[r2SCAN] CoSbS [P213]: net magnetization = 0.00 μB/atom
[r2SCAN] Co3UB2 [P6/mmm]: net magnetization = 0.27 μB/atom
[r2SCAN] Ba3MgAu5 [P63/mcm]: net magnetization = 0.00 μB/atom
[HSE06] BeCaPF [P4/nmm]: net magnetization = 0.00 μB/atom
[r2SCAN] Th4N5H [P2/m]: net magnetization = 0.00 μB/atom
[r²SCAN+rVV10] InRbO2 [I-42d]: net magnetization = 0.00 μB/atom
[PBEsol] In6HgCu6SrO14 [R-3]: net magnetization = 0.00 μB/atom
[r²SCAN+rVV10] Tl2Ge3S4 [P-3m1]: net magnetization = 0.00 μB/atom